Within transition-state theory on HSE06-D3(BJ)//r²SCAN+rVV10, the reaction OH* + BuSH → SBu* + H2O (BuSH = butanethiol) on OH/H2O-terminated GaN(0001), with OH on 3/4 and H2O on 1/4 of the topmost Ga atoms (cell footprint 1.05 nm², gas pressure set to 10 Pa) (remark: not checked against measurements; other bonds change too; the polar slab has an unscreened field; the slab has a lower form) is found to have an Arrhenius activation energy for desorption of the gaseous product at 250 °C of 0.43 eV and a common logarithm of k_des in s⁻¹ for the volatile product at 250 °C of 12.4.
Within transition-state theory on ωB97M-V//r²SCAN+rVV10, the reaction O-H* + Ta(NMe2)5 → O-Ta(NMe2)4* + HNMe2 (Ta(NMe2)5 = pentakis(dimethylamido)tantalum) on a-Al2O3 (7.2 OH/nm²) (cell footprint 1.11 nm², gas pressure set to 10 Pa) (remark: not checked against measurements; one patch of a glass that a learned potential made; other bonds change too; the slab has a lower form) is found to have an Arrhenius activation energy for desorption of the gaseous product at 250 °C of 0.85 eV and a common logarithm of k_des in s⁻¹ for the volatile product at 250 °C of 10.1.
The reaction [C5H7O2]* + Ru(dmbd)(CO)3 → [C5H7O2]Ru(dmbd)(CO)2* + CO (Ru(dmbd)(CO)3 = tricarbonyl(2,3-dimethylbutadiene)ruthenium) at a full inhibitor layer of acetylacetone (enol) (bound by Hacac + NH2* → C5H7O2* + NH3; 3.4 per nm²) on amorphous Si3N4 with 4.3 NH2 and 4.3 NH per nm² (1.16 nm² cell, gas at 10 Pa) was studied in transition-state theory on r²SCAN+rVV10 (remark: not checked against measurements; its edge-sharing tetrahedra may be unusually reactive; one patch of a glass that a learned potential made; the slab has a lower form; with estimated vibrations), where its Arrhenius activation energy for desorption of the gaseous product at 250 °C equals 0.21 eV, its log10(ν_des / s⁻¹) of the gaseous product at 250 °C equals 12.6 and its common logarithm of k_des in s⁻¹ for the volatile product at 250 °C equals 10.6.
Within transition-state theory on HSE06-D3(BJ)//r²SCAN+rVV10, the reaction O-H* + Ru(acac)2(CO)2 → O-Ru(acac)(CO)2* + Hacac (Ru(acac)2(CO)2 = bis(acetylacetonato)dicarbonylruthenium) at a full inhibitor layer of bis(dimethylamino)dimethylsilane (bound by SiMe2(NMe2)2 + H* → SiC4H12N* + C2H7N; 0.7 per nm²) on methylated a-SiO2 (SiOCH model) with 2.8 Si-CH3 and 1.4 OH per nm² (cell footprint 1.45 nm², gas pressure set to 10 Pa) (remark: not checked against measurements; one patch of a glass that a learned potential made; the slab may have a lower form; with estimated vibrations) is found to have an Arrhenius activation energy for desorption of the gaseous product at 250 °C of 1.03 eV and a common logarithm of k_des in s⁻¹ for the volatile product at 250 °C of 8.9.
Within transition-state theory on HSE06-D3(BJ)//r²SCAN+rVV10, the reaction O-H* + InMe3 → O-InMe2* + CH4 (InMe3 = trimethylindium) on a-HfO2 (6.7 OH/nm²) (cell footprint 1.19 nm², gas pressure set to 10 Pa) (remark: not checked against measurements; one patch of a glass that a learned potential made) is found to have an Arrhenius activation energy for desorption of the gaseous product at 250 °C of 0.02 eV and a common logarithm of k_des in s⁻¹ for the volatile product at 250 °C of 12.7.
The reaction Ru(tmm)(CO)3 → Ru(tmm)(CO)2* + CO (Ru(tmm)(CO)3 = tricarbonyl(trimethylenemethane)ruthenium) at a full inhibitor layer of 3-hexyne (bound by hexyne + H* → C6H11*; 2.7 per nm²) on amorphous TiO2 with 4.1 OH per nm² (1.46 nm² cell, gas at 10 Pa) was studied in transition-state theory on rev-vdW-DF2//r²SCAN+rVV10 (remark: not checked against measurements; one patch of a glass that a learned potential made; with estimated vibrations), where its Arrhenius activation energy for desorption of the gaseous product at 250 °C equals 0.20 eV and its common logarithm of k_des in s⁻¹ for the volatile product at 250 °C equals 12.4.
The reaction [C2H5O]* + MoCl5 → Cl* + [C2H5O]MoCl4 at a full inhibitor layer of ethanol (bound by EtOH + OH* → C2H5O* + H2O; 4.7 per nm²), less one molecule per cell, on a-Ta2O5 (4.7 OH/nm²) (cell footprint 1.27 nm², gas pressure set to 10 Pa) was studied in transition-state theory on optB88-vdW//r²SCAN+rVV10 (remark: not checked against measurements; in the adsorbed product the ligand only bridges to the surface; one patch of a glass that a learned potential made; the separated products may be too high; the slab has a lower form; with estimated vibrations), where its Arrhenius activation energy for desorption of the gaseous product at 400 °C equals 0.99 eV and its common logarithm of k_des in s⁻¹ for the volatile product at 400 °C equals 11.0.
The reaction O-H* + SiHCl3 → O-SiHCl2* + HCl on amorphous Si2N2O with 1.7 NH2, 3.4 OH and 3.4 NH per nm² (1.18 nm² cell, gas at 10 Pa) was studied in transition-state theory on rev-vdW-DF2//r²SCAN+rVV10 (remark: not checked against measurements; its edge-sharing tetrahedra may be unusually reactive; one patch of a glass that a learned potential made; the adsorbed by-product has given its proton to another atom; the slab has a lower form), where its Arrhenius activation energy for desorption of the gaseous product at 250 °C equals 0.58 eV and its common logarithm of k_des in s⁻¹ for the volatile product at 250 °C equals 10.5.
The reaction O-H* + MoCl5 → O-MoCl4* + HCl at a full inhibitor layer of (dimethylamino)trimethylsilane (bound by SiMe3(NMe2) + H* → SiC3H9* + C2H7N; 2.7 per nm²), less one molecule per cell, on amorphous WO3 with an OH density of 4.1 nm⁻², as a model of native W oxide (cell footprint 1.46 nm², gas pressure set to 10 Pa) was studied in transition-state theory on optB88-vdW//r²SCAN+rVV10 (remark: not checked against measurements; a product has no bond to the surface, and might desorb; a surface atom is drawn up, over an unknown barrier; may be too low, as electrons probably enter the slab's coarsely sampled conduction band; one patch of a glass that a learned potential made; with estimated vibrations), where its Arrhenius activation energy for desorption of the gaseous product at 400 °C equals 0.31 eV and its common logarithm of k_des in s⁻¹ for the volatile product at 400 °C equals 12.4.
Within transition-state theory on optB88-vdW//r²SCAN+rVV10, the reaction Mo(CO)6 → Mo(CO)5* + CO on TiN(111), with a full layer of F in the places of the next N (0.93 nm² cell, gas at 10 Pa) (remark: not checked against measurements) is found to have an Arrhenius activation energy for desorption of the gaseous product at 250 °C of 0.14 eV and a common logarithm of k_des in s⁻¹ for the volatile product at 250 °C of 12.5.
The reaction C5H7N2* + H2 → IMe + H* at a full inhibitor layer of 1,3-dimethylimidazol-2-ylidene (bound by IMe → C5H7N2* + ½ H2; 2.6 per nm²) on pristine Mo(110) (cell footprint 1.54 nm², gas pressure set to 10 Pa) was studied in transition-state theory on rev-vdW-DF2//r²SCAN+rVV10 (remark: r2SCAN+rVV10 missed its lab check on layers' densities and losses), where its Arrhenius activation energy for desorption of the gaseous product at 250 °C equals 2.71 eV and its common logarithm of k_des in s⁻¹ for the volatile product at 250 °C equals -6.5.
Within transition-state theory on optB88-vdW//r²SCAN+rVV10, the reaction Si-H* + HfCp(OMe)3 → Si-OMe* + HfH(C5H5)(OMe)2 (HfCp(OMe)3 = (cyclopentadienyl)trimethoxohafnium) on Si(100)-(2×1) with two H per dimer, one on each dimer atom (cell footprint 1.18 nm², gas pressure set to 10 Pa) (remark: not checked against measurements) is found to have an Arrhenius activation energy for desorption of the gaseous product at 250 °C of 0.77 eV and a common logarithm of k_des in s⁻¹ for the volatile product at 250 °C of 11.8.